DFT results

compound & space group & case & method & remark & lattice thermal conductivity at 300 K for a defect concentration of 1 × 10¹⁷ cm⁻³ [W/mK] & phonon thermal conductivity at 300 K and a defect density of 1 × 10¹⁸ cm⁻³ [W/mK] & κ$_{ph}$ (T = 300 K, n$_{def}$ = 1 × 10¹⁹ cm⁻³) [W/mK] & lattice thermal conductivity (LTC) with 1 × 10^20 defects/cm^3 at T = 300 K [W/mK] & phonon thermal conductivity at 300 K and a defect density of 1 × 10²¹ cm⁻³ [W/mK] \\
\hline
4H-SiC & P6$_{3}$mc, No. 186 & Co replacing Si (Co$_\text{Si}$), 4H polytype, hexagonal (h) Si site, charge -2, 3 unpaired electrons, no free-carrier scattering, averaged over directions & PBEsol (partly with r2SCAN force constants) + T-matrix and Boltzmann transport & the same calculation in r2SCAN missed its lab check on dopants that give free carriers; the defect's scattering is probably a little low; leaves out scattering by the defect's spin or reorientation; from a small supercell, whose images affect the defect strongly & 424 & 410 & 340 & 199 & 91.8 \\